First-principles data

| crystal | space group | method | result |
|---|---|---|---|
| C9H18N2O3S | P-1 | r²SCAN+rVV10 | mean net atomic charge of C from Bader analysis 0.25 e; mean net atomic charge of H from Bader analysis 0.07 e; mean net atomic charge of O from Bader analysis -1.43 e; mean net atomic charge of N from Bader analysis -1.34 e; mean net atomic charge of S from Bader analysis 3.39 e |
| Ag2Se | Pnma | r²SCAN | mean net atomic charge of Ag from Bader analysis 0.30 e; mean net atomic charge of Se from Bader analysis -0.60 e |
| Ba8RhAg2Au | P2/m | r²SCAN | mean net atomic charge of Ba from Bader analysis 0.88 e; mean net atomic charge of Rh from Bader analysis -2.07 e; mean net atomic charge of Ag from Bader analysis -1.60 e; mean net atomic charge of Au from Bader analysis -1.76 e |
| Na2LaNpO6 | P21/c | r²SCAN | mean net atomic charge of Na from Bader analysis 0.89 e; mean net atomic charge of La from Bader analysis 2.19 e; mean net atomic charge of Np from Bader analysis 2.92 e; mean net atomic charge of O from Bader analysis -1.15 e |
| Li6CoFe(CO3)2(PO4)2 | Pm | r²SCAN+U | mean net atomic charge of Li from Bader analysis 0.91 e; mean net atomic charge of Co from Bader analysis 1.45 e; mean net atomic charge of Fe from Bader analysis 1.51 e; mean net atomic charge of C from Bader analysis 2.35 e; mean net atomic charge of P from Bader analysis 3.87 e; mean net atomic charge of O from Bader analysis -1.49 e |
| Y3PdAg2 | P4/mmm | r²SCAN | mean net atomic charge of Y from Bader analysis 1.61 e; mean net atomic charge of Pd from Bader analysis -1.79 e; mean net atomic charge of Ag from Bader analysis -1.52 e |
| Fr2TiAs2 | Ibam | r²SCAN+rVV10 | mean net atomic charge of Fr from Bader analysis 0.73 e; mean net atomic charge of Ti from Bader analysis 1.50 e; mean net atomic charge of As from Bader analysis -1.48 e |
| BaMgPd2 | R-3m | r²SCAN | mean net atomic charge of Ba from Bader analysis 1.22 e; mean net atomic charge of Mg from Bader analysis 1.43 e; mean net atomic charge of Pd from Bader analysis -1.33 e |
| Cs3CaHg2Br9 | P-3m1 | r²SCAN+rVV10 | mean net atomic charge of Cs from Bader analysis 0.87 e; mean net atomic charge of Ca from Bader analysis 1.54 e; mean net atomic charge of Hg from Bader analysis 0.79 e; mean net atomic charge of Br from Bader analysis -0.64 e |
| K4IBr2Cl | Imma | r²SCAN+rVV10 | mean net atomic charge of K from Bader analysis 0.84 e; mean net atomic charge of I from Bader analysis -0.80 e; mean net atomic charge of Br from Bader analysis -0.84 e; mean net atomic charge of Cl from Bader analysis -0.87 e |
| EuAg5 | P6/mmm | r²SCAN | mean net atomic charge of Eu from Bader analysis 1.37 e; mean net atomic charge of Ag from Bader analysis -0.27 e |
| Ag6GeO4(SO4) | I41/amd | r²SCAN | mean net atomic charge of Ag from Bader analysis 0.63 e; mean net atomic charge of Ge from Bader analysis 2.41 e; mean net atomic charge of S from Bader analysis 4.03 e; mean net atomic charge of O from Bader analysis -1.28 e |
| Ca2YCu | P4mm | r²SCAN | mean net atomic charge of Ca from Bader analysis 0.96 e; mean net atomic charge of Y from Bader analysis 0.14 e; mean net atomic charge of Cu from Bader analysis -2.06 e |
| BaLaPd2Zn2 | P-3m1 | r²SCAN | mean net atomic charge of Ba from Bader analysis 1.23 e; mean net atomic charge of La from Bader analysis 1.49 e; mean net atomic charge of Pd from Bader analysis -1.15 e; mean net atomic charge of Zn from Bader analysis -0.20 e |
| C8HCsN4O2 | P-1 | r²SCAN+rVV10 | mean net atomic charge of Cs from Bader analysis 0.93 e; mean net atomic charge of C from Bader analysis 0.77 e; mean net atomic charge of O from Bader analysis -1.22 e; mean net atomic charge of N from Bader analysis -1.30 e; mean net atomic charge of H from Bader analysis 0.54 e |
| Rb3Ac3NpS8 | R-3m | r²SCAN+rVV10 | mean net atomic charge of Rb from Bader analysis 0.82 e; mean net atomic charge of Ac from Bader analysis 2.07 e; mean net atomic charge of Np from Bader analysis 2.07 e; mean net atomic charge of S from Bader analysis -1.34 e |